{"formula": "monoclinic As4La5Te", "sg": "C2/m, monoclinic", "xc": "r²SCAN+rVV10", "bulk resistivity times mean free path along the axis where the product is largest [×10⁻¹⁶ Ω m²]": 47.2}
{"formula": "hexagonal Nb3PSe3", "sg": "P63/m, hexagonal", "xc": "r²SCAN", "bulk resistivity times mean free path along the axis where the product is largest [×10⁻¹⁶ Ω m²]": 51.1}
{"formula": "rhombohedral AsBiHf2", "sg": "R3m, rhombohedral", "xc": "r²SCAN", "bulk resistivity times mean free path along the axis where the product is largest [×10⁻¹⁶ Ω m²]": 287}
{"formula": "monoclinic Ag8In2Sc", "sg": "C2/m, monoclinic", "xc": "r²SCAN", "bulk resistivity times mean free path along the axis where the product is largest [×10⁻¹⁶ Ω m²]": 21.5}
{"formula": "Ca2LaGa4", "sg": "Immm", "xc": "r²SCAN", "bulk resistivity times mean free path along the axis where the product is largest [×10⁻¹⁶ Ω m²]": 69.5}
{"formula": "SrNbGe3", "sg": "P63/mmc", "xc": "r²SCAN", "bulk resistivity times mean free path along the axis where the product is largest [×10⁻¹⁶ Ω m²]": 33.6}
{"formula": "tetragonal La2MgZr", "sg": "P4/mmm, tetragonal", "xc": "r²SCAN", "bulk resistivity times mean free path along the axis where the product is largest [×10⁻¹⁶ Ω m²]": 18.5}
{"formula": "tetragonal AsBa2Pt4Sb3", "sg": "P-4m2, tetragonal", "xc": "r²SCAN", "bulk resistivity times mean free path along the axis where the product is largest [×10⁻¹⁶ Ω m²]": 74.9}
{"formula": "monoclinic GaHf4Zr", "sg": "C2/m, monoclinic", "xc": "r²SCAN", "bulk resistivity times mean free path along the axis where the product is largest [×10⁻¹⁶ Ω m²]": 20.8}
{"formula": "tetragonal Nb2SnTa", "sg": "P42/mmc, tetragonal", "xc": "r²SCAN", "bulk resistivity times mean free path along the axis where the product is largest [×10⁻¹⁶ Ω m²]": 12.9}
{"formula": "monoclinic Ca2Ge2Pd3", "sg": "C2/m, monoclinic", "xc": "r²SCAN", "bulk resistivity times mean free path along the axis where the product is largest [×10⁻¹⁶ Ω m²]": 176}
{"formula": "tetragonal CrFe4Pd15", "sg": "P4/mmm, tetragonal", "xc": "r²SCAN", "bulk resistivity times mean free path along the axis where the product is largest [×10⁻¹⁶ Ω m²]": 20.2, "transport spin polarisation [%]": 55}
{"formula": "Cu2Au4Zn3", "sg": "C2/m", "xc": "r²SCAN", "bulk resistivity times mean free path along the axis where the product is largest [×10⁻¹⁶ Ω m²]": 11.7}
{"formula": "BaScPd2Ga2", "sg": "P-3m1", "xc": "r²SCAN", "bulk resistivity times mean free path along the axis where the product is largest [×10⁻¹⁶ Ω m²]": 30.6}
{"formula": "Y3Pt4Sn4", "sg": "Immm", "xc": "r²SCAN", "bulk resistivity times mean free path along the axis where the product is largest [×10⁻¹⁶ Ω m²]": 50.3}
{"formula": "rhombohedral MgPd4Sc3", "sg": "R-3m, rhombohedral", "xc": "r²SCAN", "bulk resistivity times mean free path along the axis where the product is largest [×10⁻¹⁶ Ω m²]": 9.94}
{"formula": "UIr", "sg": "Cmcm", "xc": "r²SCAN", "bulk resistivity times mean free path along the axis where the product is largest [×10⁻¹⁶ Ω m²]": 21.7}
{"formula": "monoclinic CoNi3Rh2", "sg": "C2/m, monoclinic", "xc": "r²SCAN", "bulk resistivity times mean free path along the axis where the product is largest [×10⁻¹⁶ Ω m²]": 11.4, "transport spin polarisation [%]": 21}
{"formula": "Ca3Pd3Ga8", "sg": "Immm", "xc": "r²SCAN", "bulk resistivity times mean free path along the axis where the product is largest [×10⁻¹⁶ Ω m²]": 35.7}
{"formula": "Y2MnCoSi2", "sg": "P-4m2", "xc": "r²SCAN", "bulk resistivity times mean free path along the axis where the product is largest [×10⁻¹⁶ Ω m²]": 29.7, "transport spin polarisation [%]": 7}
{"formula": "orthorhombic CoIrMnNb", "sg": "Pmmm, orthorhombic", "xc": "r²SCAN", "bulk resistivity times mean free path along the axis where the product is largest [×10⁻¹⁶ Ω m²]": 17.8, "transport spin polarisation [%]": 48}
{"formula": "tetragonal CLa2Sc2Si2", "sg": "I4/mmm, tetragonal", "xc": "r²SCAN", "bulk resistivity times mean free path along the axis where the product is largest [×10⁻¹⁶ Ω m²]": 189}
{"formula": "SrPdO(PO4)", "sg": "C2/c", "xc": "r²SCAN", "bulk resistivity times mean free path along the axis where the product is largest [×10⁻¹⁶ Ω m²]": 588}
{"formula": "tetragonal Al4TaV2", "sg": "I4/mmm, tetragonal", "xc": "r²SCAN", "bulk resistivity times mean free path along the axis where the product is largest [×10⁻¹⁶ Ω m²]": 29.4}
{"formula": "monoclinic Ge4Sc2Zr3", "sg": "P21/c, monoclinic", "xc": "r²SCAN", "bulk resistivity times mean free path along the axis where the product is largest [×10⁻¹⁶ Ω m²]": 34.2}
{"formula": "Sc3MgZn8", "sg": "P3m1", "xc": "r²SCAN", "bulk resistivity times mean free path along the axis where the product is largest [×10⁻¹⁶ Ω m²]": 27.9}
{"formula": "orthorhombic Al3Ta5", "sg": "Cmmm, orthorhombic", "xc": "r²SCAN", "bulk resistivity times mean free path along the axis where the product is largest [×10⁻¹⁶ Ω m²]": 18.5}
{"formula": "Sc3Ni3In", "sg": "Cmcm", "xc": "r²SCAN", "bulk resistivity times mean free path along the axis where the product is largest [×10⁻¹⁶ Ω m²]": 35.7}
{"formula": "trigonal AcAlIO6", "sg": "P312, trigonal", "xc": "r²SCAN", "bulk resistivity times mean free path along the axis where the product is largest [×10⁻¹⁶ Ω m²]": 289, "transport spin polarisation [%]": -66}
{"formula": "monoclinic AsN4Sr8", "sg": "C2/m, monoclinic", "xc": "r²SCAN+rVV10", "bulk resistivity times mean free path along the axis where the product is largest [×10⁻¹⁶ Ω m²]": 372, "transport spin polarisation [%]": 1}
{"formula": "orthorhombic NbRh3Ta2", "sg": "Pmma, orthorhombic", "xc": "r²SCAN", "bulk resistivity times mean free path along the axis where the product is largest [×10⁻¹⁶ Ω m²]": 13.5}
{"formula": "tetragonal AuCrCuMn", "sg": "I-4m2, tetragonal", "xc": "r²SCAN", "bulk resistivity times mean free path along the axis where the product is largest [×10⁻¹⁶ Ω m²]": 13.4, "transport spin polarisation [%]": 26}